* FePt4 (I4/m), (100)-oriented surface, 9.2 Å film: HSE12s (remark: doubtful: it includes the strain energy of another functional's geometry) γ_surf 2.11 J/m^2
* Mg5Zn (R32), (10-10) surface, 4.6 Å film: PET-OMAD-S (machine-learned potential) γ_surf 0.79 J/m^2
* In3Al2P4As (C2), (100)-oriented surface, 13.6 Å film: PET-OMAD-S (machine-learned potential) γ_surf 1.36 J/m^2
* BaCa2Mg (P4mm), (110)-oriented surface, 8.7 Å film: HSE06 (remark: doubtful: it includes the strain energy of another functional's geometry) γ_surf 0.43 J/m^2